Crystal, Symmetry, System, Functional, Remark, Result
Al(CH3)2F/RuAl(100) (Al-terminated), -, -, rev-vdW-DF2, this method missed its lab check on binding energies, Gibbs free energy change on adsorption (harmonic) at 200 °C and 10 Pa -0.46 eV; Gibbs free energy change on adsorption (harmonic) at 300 °C and 10 Pa -0.17 eV; Gibbs free energy change on adsorption (harmonic) at 400 °C and 10 Pa 0.12 eV
Ru, P6_3/mmc, "free-standing (10-10) nanofilm (thickness 0.7 nm), 6 atomic layers, both faces Ru-terminated and cut 0.78 Å above the next layer, with 8.7 H atoms/nm² adsorbed in an ordered layer on the top face", r2SCAN, "magnetic here, unlike the bulk, perhaps spuriously", perpendicular offset Δz of H above the highest-lying atom of the film 1.18 Å; shortest H–Ru adsorbate–substrate distance 1.80 Å
"amorphous mixed oxide of indium, gallium and zinc in the atomic proportions 1:1:2", -, "O atom (bonded to 1 In and 2 Ga; 2.73 Å from the defect) at an O vacancy holding one H (charge +1; as H on metal; the missing O was bonded to 1 In, 1 Ga and 2 Zn; nearest metals Zn at 1.9 Å, Ga at 1.9 Å, In at 2.2 Å, Zn at 2.4 Å and In at 3.4 Å)", LAK on r²SCAN geometries, such values missed their lab check; a learned potential made the glass, ¹⁷O NMR quadrupolar coupling parameter C_Q 4.63 MHz
a-SiCN:H with 39 at.% H (modeled as Si36N22C28H54), -, "reaction Si-H + HF → Si-F + H2 of one molecule with one Si-H bond, at one 1.5 Å bond picked for a low transition state, with the attacked Si bonded to 1 H, 2 N and 1 C, and the leaving H to 1 Si", r²SCAN+rVV10, the glass is a bond-switching model; the highest of 2 saddles, zero-point vibrational energy (ZPVE) correction to the saddle-point energy relative to the free molecule and the gas-free glass -0.07 eV
Si-doped tetragonal HfO2 (P42/nmc) with 3.12% of the cation sites substituted, -, "stress-free, one quasi-random Hf31SiO64 cell", HSE06, "not checked against measurements; the tetragonal cell is distorted, and is tetragonal only on average; the cell is held, and may deform if free", mean optical dielectric constant 4.36
an isolated pair of neutral Lu and Hf atoms, -, "lowest electronic state found, head-on collision, by centre-of-mass energy", scalar-relativistic ωB97M-V, not checked against measurements, minimum interatomic separation R_min in a collision at 300 eV 0.969 Å; minimum interatomic separation R_min in a collision at 1000 eV 0.746 Å; minimum interatomic separation R_min in a collision at 3000 eV 0.569 Å
bare AlN(10-10), -, "F atom (in F3Si; bonded to Si; one of 2 alike) of reacted SiF4 (split into F3Si (on Al and N) and F (on Al)), coverage 1.08 per nm²", HSE06 ΔSCF on r²SCAN+rVV10 geometries, "its lab check passed, but had no case like this; other products may be lower", F 1s XPS peak position on a binding-energy scale zeroed at the adsorbate-free surface's vacuum level and calibrated with one measured line 692.05 eV
bcc Mo(110) / Ta-terminated CuAl2-type Ta2Si(110) junction, -, "listed from the bottom up, matched at 10:3 surface cells, strained by up to 2%, each crystal's close-packed rows turned from the last one's by 1°", PBEsol+SOC + Landauer transport, the same calculation in r2SCAN missed its lab check on sharp joins of pure metals; an idealized interface, AR 4.38 fΩ m²; R̄ (incident from bottom Mo) 87.6 %; mean electron reflection probability for incidence from the upper Ta2Si 44.6 %; G/A (Landauer) 0.1509 ×10¹⁵ S/m²
cementite-type Pd3P, -, "r2SCAN structure, axes c < a < b", r2SCAN, -, "ρλ along the a axis at constant λ 16.3 ×10⁻¹⁶ Ω m²; ρ₀λ product along b (constant mean free path approximation) 19.5 ×10⁻¹⁶ Ω m²; product of bulk resistivity and electron mean free path for current along c, with constant mean free path 16.9 ×10⁻¹⁶ Ω m²; ρλ product (constant mean free path, from the direction-averaged conductivity) 17.5 ×10⁻¹⁶ Ω m²"
Co substituting for Mo at the (112)[1-10] symmetric tilt grain boundary in C11b MoSi2, -, one solute atom per 0.82 nm², RPBE, not checked against measurements, "Rice-Wang change in work of separation per solute atom, solute left in its as-cleaved position (negative if embrittling) -1.31 eV"
reaction (MeCp)* → cyclo[C(CH2)CHCHCHCH]* + H* on Ir(211), -, -, harmonic transition-state theory on RPBE//rev-vdW-DF2, -, "log10(k_1/s⁻¹), forward step, T = 200 °C 7.9; log10(k_1/s⁻¹), forward step, T = 300 °C 8.9; log10(k_1/s⁻¹), forward step, T = 400 °C 9.6; log10 of the site-normalized backward rate constant in s⁻¹ at unit coverages, 300 °C 5.7"
clean (110) surface of molybdenum, -, "surface Mo atom (bonded to 10 Mo, and to Cl of the adsorbate; level with the adsorbate-free surface's top heavy atom; one of 4 alike) beside reacted TiCl4 (split into Cl2Ti (on Mo) and 2 × Cl (on Mo)), coverage 0.89 per nm²", r²SCAN on r²SCAN+rVV10 geometries, other products may be lower, "ground-state Bader charge of Mo 0.13 e; final-state partial charge on Mo from Bader analysis, including the charge of the core hole -0.30 e; initial-state ΔBE(Mo 3d5/2) range across like atoms (max − min) 0.06 eV"
bare Pt(111) slab, -, "one impact of a neutral 4 eV Xe atom, incident at 45° from the normal, on a line that passes 1.30 Å from Pt at the top and 0.93 Å from Pt at the top, slab at 0 K, depths below the host's highest atom, negative above it", r²SCAN molecular dynamics, "one trajectory, not a mean", nearest-neighbor distance d_NN of the projectile at 1.3 fs 4.46 Å; nearest-neighbor distance d_NN of the projectile at 27.2 fs 3.97 Å; nearest-neighbor distance d_NN of the projectile at 53.7 fs 3.50 Å; nearest-neighbor distance d_NN of the projectile at 80.1 fs 3.10 Å; nearest-neighbor distance d_NN of the projectile at 107.1 fs 2.82 Å; nearest-neighbor distance d_NN of the projectile at 136.2 fs 2.51 Å
bare W(110), -, "HfCl4 adsorbed on a full inhibitor layer of trimethylamine (bound by NMe3 → C3H8N* + ½ H2; 3.4 per nm²), 1.48 nm² cell", transition-state theory on optB88-vdW//r²SCAN+rVV10, not checked against measurements; it binds more strongly between the inhibitors; rates may be too high at low temperature; with estimated vibrations, "activation energy for molecular desorption from the Arrhenius equation at 250 °C 0.45 eV; lg(k_des/s⁻¹), molecular desorption, T = 150 °C 11.1; lg(k_des/s⁻¹), molecular desorption, T = 250 °C 12.2; lg(k_des/s⁻¹), molecular desorption, T = 350 °C 12.8"
NH3 adsorbed on bare amorphous InGaZnO4, -, "coverage 0.86 per nm², intact", rev-vdW-DF2//r²SCAN+rVV10, "not checked against measurements; one small patch, and a learned potential made the glass", ΔE_ads (negative means binding) -1.49 eV
H2S adsorption complex on clean Re(0001), -, "coverage 0.95 per nm², reacted: split into S (on Re) and 2 × H (on Re), 2 S-H bonds opened", RPBE, the same calculation in r2SCAN+rVV10 missed its lab check; other products may be lower, reactive adsorption energy E_ads vs. gas-phase adsorbate (more negative = stronger binding) -3.31 eV